Calculated properties

Q: What does GGA-PBEsol give for Ga5PAs2Sb2 (space group Imm2)?
A: The formation energy is -0.22 eV per atom.

Q: What does LDA give for CuV2O4 (space group Fd-3m) (remark: not the ground state; doubtful: it includes the strain energy of another functional's geometry)?
A: The formation energy is -2.16 eV per atom.

Task: estimate the r²SCAN result for Cd2BN2Cl (space group C2/c).
Answer: formation energy -0.56 eV per atom

Q: What does LAK give for Mg2PtAg (space group P4/mmm) (remark: doubtful: it includes the strain energy of another functional's geometry)?
A: The formation energy is -0.49 eV per atom.